Calculations on P2 Se1 (P21/m) (at T = 300 K) with r2SCAN+rVV10 yield a lattice thermal conductivity within one 100 nm grain (a) of 3.0 W/(m K), a lattice thermal conductivity within one 100 nm grain (b) of 14 W/(m K) and a lattice thermal conductivity within one 100 nm grain (c) of 0.93 W/(m K). Calculations on Ag1 Rb1 Te1 (P63/mmc) (at T = 300 K) with r2SCAN+rVV10 yield a lattice thermal conductivity within one 100 nm grain (a) of 1.3 W/(m K), a lattice thermal conductivity within one 100 nm grain (b) of 1.3 W/(m K) and a lattice thermal conductivity within one 100 nm grain (c) of 0.60 W/(m K). Calculations on ordered Mg0.5Hg0.25Zn0.25S (I-42m) (at T = 300 K) with r²SCAN yield a lattice thermal conductivity within one 100 nm grain (a) of 2.8 W/(m K), a lattice thermal conductivity within one 100 nm grain (b) of 2.8 W/(m K) and a lattice thermal conductivity within one 100 nm grain (c) of 1.4 W/(m K). Calculations on Al2 C1 N1 O1 Sc1 (R-3m) (at T = 600 K) with r²SCAN yield a lattice thermal conductivity within one 100 nm grain (a) of 10 W/(m K), a lattice thermal conductivity within one 100 nm grain (b) of 10 W/(m K) and a lattice thermal conductivity within one 100 nm grain (c) of 5.4 W/(m K). With r²SCAN, we obtain for B2 Ge1 Mg1 O6 (C2/c) (at T = 300 K) a lattice thermal conductivity within one 100 nm grain (a) of 8.5 W/(m K), a lattice thermal conductivity within one 100 nm grain (b) of 6.7 W/(m K) and a lattice thermal conductivity within one 100 nm grain (c) of 7.4 W/(m K). With r²SCAN, we obtain for beta-NaFeO2-type MgSnN2 (at T = 600 K) a lattice thermal conductivity within one 100 nm grain (a) of 8.1 W/(m K), a lattice thermal conductivity within one 100 nm grain (b) of 7.9 W/(m K) and a lattice thermal conductivity within one 100 nm grain (c) of 10 W/(m K). Calculations on LaZn2PN4 (I-42m) (at 600 K) with r²SCAN yield a lattice thermal conductivity within one 100 nm grain (a) of 3.3 W/(m K), a lattice thermal conductivity within one 100 nm grain (b) of 3.3 W/(m K) and a lattice thermal conductivity within one 100 nm grain (c) of 2.3 W/(m K). With r²SCAN, we obtain for Fe1 I3 O9 (P63) (at T = 600 K) a lattice thermal conductivity within one 100 nm grain (a) of 0.95 W/(m K), a lattice thermal conductivity within one 100 nm grain (b) of 0.95 W/(m K) and a lattice thermal conductivity within one 100 nm grain (c) of 0.77 W/(m K). Calculations on BaSiP2 (C2/c) (at 300 K) with r2SCAN+rVV10 yield a lattice thermal conductivity within one 100 nm grain (a) of 1.1 W/(m K), a lattice thermal conductivity within one 100 nm grain (b) of 1.1 W/(m K) and a lattice thermal conductivity within one 100 nm grain (c) of 0.50 W/(m K). With r2SCAN+rVV10, we obtain for Hg2 Mg1 Te3 (Cc) (at T = 300 K) a lattice thermal conductivity within one 100 nm grain (a) of 0.33 W/(m K), a lattice thermal conductivity within one 100 nm grain (b) of 0.31 W/(m K) and a lattice thermal conductivity within one 100 nm grain (c) of 0.38 W/(m K). With r²SCAN, we obtain for Ba3 O9 Sb2 Zn1 (P63/mmc) (at T = 300 K) a lattice thermal conductivity within one 100 nm grain (a) of 1.8 W/(m K), a lattice thermal conductivity within one 100 nm grain (b) of 1.8 W/(m K) and a lattice thermal conductivity within one 100 nm grain (c) of 1.9 W/(m K). With r²SCAN, we obtain for Li2SiF6 (P321) (at 300 K) a lattice thermal conductivity within one 100 nm grain (a) of 2.5 W/(m K), a lattice thermal conductivity within one 100 nm grain (b) of 2.5 W/(m K) and a lattice thermal conductivity within one 100 nm grain (c) of 2.4 W/(m K). With r²SCAN, we obtain for B6 Ba7 O18 Pt1 (R-3) (at T = 600 K) a lattice thermal conductivity within one 100 nm grain (a) of 0.83 W/(m K), a lattice thermal conductivity within one 100 nm grain (b) of 0.83 W/(m K) and a lattice thermal conductivity within one 100 nm grain (c) of 0.94 W/(m K). Calculations on ScRuSbO6 (P42nm) (at 600 K) with r²SCAN yield a lattice thermal conductivity within one 100 nm grain (a) of 6.7 W/(m K), a lattice thermal conductivity within one 100 nm grain (b) of 6.7 W/(m K) and a lattice thermal conductivity within one 100 nm grain (c) of 7.5 W/(m K). Calculations on Ca1 Na1 O4 V1 (Cmcm) (at T = 300 K) with r²SCAN yield a lattice thermal conductivity within one 100 nm grain (a) of 2.2 W/(m K), a lattice thermal conductivity within one 100 nm grain (b) of 2.0 W/(m K) and a lattice thermal conductivity within one 100 nm grain (c) of 3.1 W/(m K). Calculations on CaMnP2O7 (P-1) (at 300 K) with r2SCAN+U yield a lattice thermal conductivity within one 100 nm grain (a) of 2.1 W/(m K), a lattice thermal conductivity within one 100 nm grain (b) of 1.8 W/(m K) and a lattice thermal conductivity within one 100 nm grain (c) of 2.3 W/(m K).